crystal & space group & theory & remark & calculated E$_{g}$ [eV] \\
\hline
InAgBa$_{4}$ & P4/mmm & HISS & - & 0.00 \\
Au$_{10}$VNb & C2/m & HISS & not the ground state & 0.00 \\
Sn$_{4}$Pb$_{4}$Se$_{2}$Te$_{5}$S & C2/m & vdW-DF2 & - & 0.00 \\
Hf4TeSe3 & C2 & mBEEF & - & 0.00 \\